compound, space group, system, functional, remark, result
bare NiAl(110), -, "C atom (in C2H6In; bonded to 3 H and In; one of 2 alike) of reacted InMe3 (split into C2H6In (on Al and Ni) and CH3 (on Al and Ni)), coverage 1.08 per nm²", PBEsol ΔSCF on r²SCAN+rVV10 geometries, not checked against measurements; other products may be lower, C 1s XPS chemical shift vs. gas-phase In(CH3)3 (C bonded to 3 H and In) after adding the surface's pre-adsorption work function -1.38 eV
"Ir/1H-MoS2 monolayer with one upper-face S monovacancy (one Ir atom, no substrate)", -, adsorbed from above, r²SCAN+rVV10, -, QB(Ir) -0.30 e; site-projected moment of Ir (Hirshfeld scheme) 0.79 μ_B; net spin moment 1 μ_B; d_min(Ir–Mo) 2.51 angstrom
TiRuSi, Ima2, "r²SCAN geometry, c < a < b setting", r²SCAN with spin–orbit coupling, -, "resistivity–mean free path product for transport along a, constant-λ approximation 18.9 ×10⁻¹⁶ Ω m²; ρλ along the b axis at constant λ 68.0 ×10⁻¹⁶ Ω m²; ρλ along the c axis at constant λ 54.4 ×10⁻¹⁶ Ω m²; ρ0λ from the directionally averaged conductivity in the constant-mean-free-path approximation 34.9 ×10⁻¹⁶ Ω m²"
bare Co(0001) surface, -, "F atom (in F5Mo; bonded to Mo, and to Co of the surface; F-Mo 2.04 Å, F-surface Co 2.02 Å; one of 2 alike) of reacted MoF6 (split into F5Mo (on Co) and F (on Co)), coverage 1.19 × 10¹⁴ cm⁻²", r²SCAN on r²SCAN+rVV10 geometries, other products may be lower, "Q_Bader of F (ground state) -0.68 e; net Bader charge of the core-ionized fluorine atom, core-hole charge included -0.03 e; number of electrons gained by the adsorbate on core-hole formation from Bader analysis, which overestimates the charge transfer 0.64"
AlH2F(a) → AlHF(a) + H(a) on the Mo(110) facet, -, -, harmonic transition-state theory on rev-vdW-DF2, this method missed its lab check on barriers, "log10 k_fwd (s⁻¹) at 200 °C 12.7; log10 k_fwd (s⁻¹) at 300 °C 12.7; log10 k_fwd (s⁻¹) at 400 °C 12.7; 300 °C reverse rate constant per site at unit coverages, log10(k/s⁻¹) 11.3; common logarithm of the reaction probability per molecule striking the surface from the gas at 300 °C 0.0"
Pt(MeCp)Me3 adsorbed on bare anatase TiO2(101), -, molecularly adsorbed at 0.86 per nm², ωB97M-V//r²SCAN+rVV10, not checked against measurements, E_ads (negative for stable adsorption) -0.94 eV
amorphous AlF3, -, "reaction Al* + 3 F* + HNMe2(g) → Al vacancy + AlF2(NMe2)(g) + HF(g) at a top Al atom (originally bonded to 5 F), 1.39 nm² cell", ωB97M-V//r²SCAN+rVV10, r2SCAN+rVV10 missed its lab check on which materials etch; one site of one small amorphous model, energy of the overall reaction per atom removed 5.06 eV
pristine W(110), -, "reaction Mo(CO)6 → Mo(CO)5* + CO* at a full inhibitor layer of 3-hexyne (bound by hexyne → C6H9* + ½ H2; 3.4 per nm²), 1.48 nm² surface unit cell, gas-phase pressure of 10 Pa", transition-state theory on r²SCAN+rVV10, "not checked against measurements; a structure isn't fully relaxed; from a constrained structure, not a true saddle; other bonds change too; with estimated vibrations", "log kb (base 10, backward reaction, s⁻¹) at 250 °C 1.7"
"bare α-quartz SiO2(0001), closed by siloxane bridges", -, "band of the scissor of CH2 bonded to C and N (mixed with the antisymmetric deformation of CH3 bonded to N; antisymmetric deformation of CH3 bonded to C; the lower in wavenumber of 2 such; one mode per cell) at the reacting site after the step Hf(NEtMe)4 → Hf(NEtMe)3* + NEtMe*, simulation cell of 1.4 nm²", r²SCAN+rVV10, not checked against measurements; the product may have lower forms, surface-normal component of the infrared intensity per cell 0.2 km/mol
a-ZrO2, -, "reaction Zr-O + H2 → Zr-H + H-O of one molecule with one Zr-O bond, reactant state with the molecule at one representative scissile bond (2.02 Å), target Zr centre bound to 7 O, leaving-group O bound to 3 Zr at 107° and 145° to the scissile bond", r²SCAN+rVV10, a learned potential made the glass, Bader effective charge of the Zr being attacked 2.66 e; q_Bader(leaving O) -1.29 e; Bader charge of the molecule-derived attacking H -0.04 e; Bader charge on the transferred H atom 0.00 e
F atom loss from gaseous ClOF to form ClO, -, -, r²SCAN-D4//ωB97X-D3(BJ), not checked against measurements, bond dissociation energy at 0 K 1.68 eV
"SiMe4 adsorbed on Ge(100)-(2×1), with one Cl on each dimer atom", -, molecularly adsorbed at 0.78 per nm², rev-vdW-DF2//r²SCAN+rVV10, not checked against measurements, E_ads (negative for stable adsorption) -0.25 eV
substrate-free film of 5 cation planes cleaved parallel to (111) from a rhombohedral HfO2 crystal (R3), -, "indexed on a 5.1 × 5.1 × 5.1 Å cell, at +1.5% biaxial strain, bare, faces named by its polarization as cut", r²SCAN+rVV10, "not checked against measurements; the film left that phase as it relaxed, and what it became depends on the search", average bond length of 2-fold coordinated O at the positive polar surface 2.01 angstrom; average q_Bader of O bound to 2 cations (P+ face) -1.28 e; average bond length of 3-fold coordinated O at the positive polar surface 2.17 angstrom; average q_Bader of O bound to 3 cations (P+ face) -1.34 e; average bond length of 4-fold coordinated O at the positive polar surface 2.17 angstrom; average q_Bader of O bound to 4 cations (P+ face) -1.34 e
Ge in place of one Ru atom 3.9 Å below the stepped Ru(10-15) surface, -, -, r²SCAN+rVV10 on rescaled rev-vdW-DF2 geometries, the same calculation in rev-vdW-DF2 missed its lab check on pure metals, formation energy of substitutional Ge on the Ru site (referenced to the elemental solids) 0.14 eV
bare InP(110), -, "Ga atom (in C2H6Ga; bonded to 2 C, and to P of the surface) of reacted GaMe3 (split into C2H6Ga (on P) and CH3 (on In)), coverage 0.68 per nm²", PBEsol ΔSCF on r²SCAN+rVV10 geometries, not checked against measurements; other products may be lower, Ga 2p3/2 binding energy shift relative to Ga bonded to 3 C in gas-phase trimethylgallium -0.86 eV
gas-phase DEA reaction e⁻ + CdS → Cd + S⁻, -, -, r²SCAN-D4//ωB97X-D3(BJ), not checked against measurements, thermochemical threshold at 0 K -0.96 eV
amorphous InGaZnO4, -, "O atom (of a hydroxyl; neighbours Ga at 1.87 Å (which has 4 O), Zn at 2.09 Å (4 O), Zn at 2.09 Å (4 O); H at 1.000 Å; 1.0 Å from the defect) at interstitial H (charge +1; as a hydroxyl; nearest metals Ga at 2.5 Å, Zn at 2.5 Å, Zn at 2.5 Å, Zn at 2.6 Å and Ga at 3.0 Å), 1 eV broadening, energy scale calibrated to ZnO's measured peak", r²SCAN with half a core hole, such values missed their lab check; a learned potential made the glass, oxygen K-edge photoabsorption onset (defined by σ reaching 0.25 Mb) 534.43 eV; centroid energy of the O K-edge absorption spectrum between 528 and 548 eV 540.46 eV; energy position E_max of the only O K-edge XAS maximum 540.0 eV
gas-phase dissociation AlMe(iBu) → AlMe + iBu, -, -, CCSD(T)//ωB97X-D3(BJ), not checked against measurements, bond dissociation energy at 0 K 1.67 eV
zincblende boron monophosphide, F-43m, "fluorine incorporated on the phosphorus sublattice, defect charge +1, spin moment 1 μB, off-site F configuration, n_def = 1×10²⁰ cm⁻³, scattering by free carriers excluded", PBEsol (partly with r²SCAN force constants) + T-matrix and Boltzmann transport, "the same calculation in r2SCAN missed its lab check on dopants that give free carriers; leaves out scattering by the defect's spin or reorientation; from a small supercell, whose images affect the defect strongly", mean inverse phonon lifetime at 1.5 THz from the defect mass difference alone 0.0056 ns⁻¹; mean inverse phonon lifetime at 2 THz from the defect mass difference alone 0.018 ns⁻¹; mean inverse phonon lifetime at 3 THz from the defect mass difference alone 0.093 ns⁻¹; mean inverse phonon lifetime at 4 THz from the defect mass difference alone 0.31 ns⁻¹; mean inverse phonon lifetime at 6 THz from the defect mass difference alone 2.2 ns⁻¹; mean inverse phonon lifetime at 8 THz from the defect mass difference alone 10 ns⁻¹
rhombohedral lanthanum aluminium oxide, -, "lanthanum vacancy adjacent to an oxygen vacancy, lowest-energy configuration for each charge state", HSE06, one charge is only metastable; not checked against measurements, acceptor ionization energy (-/0) 0.52 eV
an O vacancy near the interface of Hf0.5Zr0.5O2/SiO2 on Si(001), -, "0.1 Å into the amorphous Hf0.5Zr0.5O2 from interface 3, the second interface of SiO2 with Hf0.5Zr0.5O2, at a site bonded to 1 Si + 1 Zr", TASK, one site in one model; one charge is only metastable; a lower structure may be missing; the same calculation in HSE06 missed its lab check, +2/0 trap level above the silicon valence band edge -0.26 eV
CO2* → CO* + O* on the Mo/N-terminated β-Mo2N(001) surface, -, -, r²SCAN+rVV10//rev-vdW-DF2, "the same calculation in rev-vdW-DF2 missed its lab check; the barrier may be too low, as DFT didn't follow the whole path", energy barrier for the surface reaction from the adsorbed initial state 0.66 eV; saddle-point energy with respect to the gaseous reactant -1.54 eV
gas-phase dissociative ionization e⁻ + Ta(NtBu)H → Ta(NtBu) + H⁺ + 2 e⁻, -, -, CCSD(T)//ωB97X-D3(BJ), not checked against measurements; a ground state's spin is unsure; lacks the spin-orbit correction, thermochemical threshold at 0 K 16.20 eV
amorphous In-Ga-O with In:Ga = 3:1, -, "O atom (bonded to 4 In; 3.47 Å from the defect) at an O vacancy (charge +2; the missing O was bonded to 2 In and 1 Ga; nearest metals In at 2.4 Å, In at 2.5 Å, Ga at 3.0 Å, In at 3.2 Å and Ga at 3.4 Å)", r2SCAN, "not checked against measurements; a learned potential made the glass; without the cell's charged background, about 0.2 eV higher per unit of positive charge; with the core hole its sign may differ", "initial-state O 1s core-level binding energy shift relative to the O average in the defect-free film -0.21 eV; O 1s BE shift (initial state only, same atom, defective minus pristine) 0.07 eV"